Computed values

- Cl-for-Cu substitution at the metastable Σ5 (310)[001] STGB of θ-CuAl<sub>2</sub>, most compressed Cu substitutional site, solute coverage 1/0.91 nm⁻²: r2SCAN (remark: not checked against measurements; a lower structure may exist; the solute relaxes over 1 Å off that site) E<sub>seg</sub> vs. substitutional solute in bulk CuAl<sub>2</sub> (E<sub>seg</sub> < 0: segregation favored) -0.57 eV